Q: What does MACE-MPA-0 (machine-learned potential) give for FeAuF6 (R-3) (+0.8% biaxial strain in the (10-10) plane) (remark: without LO-TO splitting)?
A: The top zone-centre optical mode is 611 1/cm.

Q: What does DFT (PBEsol) give for InGaAl2Sb2As2 (Cm)?
A: The volume per atom is 21.7 Å3/atom.